DFT results

We ran ωB97X-D3(BJ) on gaseous Mg(NEtMe)2 (name: bis(ethylmethylamido)magnesium) and found that its distance from central Mg to ligand N is 1.903 Å and its N-Mg-N bond angle is 180 degrees.